Computed values

DFT-r2SCAN predicts that Ra2ScAmO6 [Fm-3m, #225] has an electron density of states mass of 15 m_e, an effective density of conduction states at 300 K of 1.5e+21 per cm³, a distance to the next conduction band of its spin of 0.01 eV, a hole mass of 4.0 m_e, a hole density of states mass of 6.1 m_e and an effective density of valence states at 300 K of 3.8e+20 per cm³.
r2SCAN+rVV10 predicts that C15H21NO2 [P-1, #2] has an electron density of states mass of 9.9 m_e, an effective density of conduction states at 300 K of 7.8e+20 per cm³, a distance to the next conduction band of 0.01 eV, a hole mass of 21 m_e, a hole density of states mass of 13 m_e and an effective density of valence states at 300 K of 1.2e+21 per cm³.